Computed values

Task: estimate the r2SCAN ΔSCF result for an O atom (neighbours Ga at 1.84 Å (which has 4 O), Ga at 1.88 Å (3 O), In at 2.07 Å (5 O); 2.97 Å from the defect) at an O vacancy (charge 0; the missing O was bonded to 1 In, 1 Ga and 1 Zn; nearest metals Ga at 1.5 Å, Zn at 1.7 Å, In at 2.3 Å, Zn at 3.0 Å and Zn at 3.2 Å) in InGaZnO4 in a low-density amorphous state at 5.24 g/cm³ (remark: not checked against measurements; a learned potential made the glass; the structure isn't a minimum in HSE06).
Answer: core-electron binding energy shift ΔCEBE of O 1s from the O mean in the defect-free film 0.43 eV